Au-for-Se substitution in a freestanding monolayer of InSe; r2SCAN+rVV10 (remark: the same atoms are lower as another defect; such values missed their lab check); charge-state transition level (+1/0) referenced to the VBM: 1.24 eV; charge-state transition level (+1/0) under the CBM: 0.83 eV; vacuum-referenced (+1/0) charge transition level: -5.03 eV
In3AlAs4 (space group P-43m), interstitial Mo, an ordered alloy; HSE (remark: a lower state may be missing; spin-orbit coupling matters here, and is left out; less sure for a partly filled d or f shell; a charge may not be stable; this method missed its lab check); charge-state transition level (+3/+2) referenced to the VBM: 0.14 eV; charge-state transition level (+3/+2) under the CBM: 0.90 eV